Simulation summary

NbLi3S4 (Pm-3m) by r2SCAN -> E_f -1.09 eV/atom
WMnB2 (Amm2) by r2SCAN -> E_f -0.44 eV/atom
MgSrSi (P4/nmm) by r2SCAN -> E_f -0.48 eV/atom
ZrMgBr4Cl2 (C2) by r²SCAN+rVV10 -> E_f -1.82 eV/atom
Pd5In4Ga (P4/mmm) by r2SCAN -> E_f -0.56 eV/atom
Pt2LiGe (Fm-3m) by r2SCAN -> E_f -0.54 eV/atom
sodium peroxide (Na2O2) (P6_3/mmc) by r²SCAN+rVV10 -> E_f -1.22 eV/atom; vs experimental value: Na2O2 (P-62m): formation enthalpy = -510.9 kJ/mol (298 K)
lead sesquioxide (Pb2O3) (R3c) by r2SCAN -> E_f -1.06 eV/atom; vs experimental value: Pb2O3 (P21/c): formation enthalpy = -491.7 kJ/mol (298 K)
Cu2SiSe3 (Cc) by r2SCAN -> E_f -0.35 eV/atom
GaZnLi2 (P6_3/mmc) by r²SCAN+rVV10 -> E_f -0.21 eV/atom
MoNb (Pm-3m) by r2SCAN -> E_f -0.13 eV/atom
NH4GaBr4 (Pnma) by r2SCAN -> E_f -0.76 eV/atom
antiperovskite Na3HSe by r²SCAN+rVV10 -> E_f -0.86 eV/atom
TiNa4Se4 (Pnma) by r²SCAN+rVV10 -> E_f -1.32 eV/atom
Ra3B2Se6 (R-3c) by r²SCAN+rVV10 -> E_f -1.35 eV/atom
MgTa3H4 (P2/m) by r2SCAN -> E_f -0.05 eV/atom
GaZn2AgSe4 (I-42m) by r2SCAN -> E_f -0.69 eV/atom
Li3IBr2 (P-3m1) by r2SCAN -> E_f -1.59 eV/atom
Nb3SBr7 (P3m1) by r²SCAN+rVV10 -> E_f -1.20 eV/atom
RhOsNdB2 (Fdd2) by r2SCAN -> E_f -0.67 eV/atom
NiGeSe (Pca21) by r2SCAN -> E_f -0.30 eV/atom
YPt2In (P63/mmc) by PBEsol -> E_f -0.96 eV/atom
wurtzite cadmium telluride by r2SCAN -> E_f -0.57 eV/atom; vs experimental value: CdTe (F-43m): formation enthalpy = -92.47 kJ/mol
CsInS2 (C2/c) by r²SCAN+rVV10 -> E_f -1.21 eV/atom